Calculated properties

Crystal	Space group	Case	Theory	Formation enthalpy [eV]
HfTa5C6	C2/m	neutral interstitial C, 36-atom cell, chemical potentials of the pure elements	DFT-r2SCAN	5.27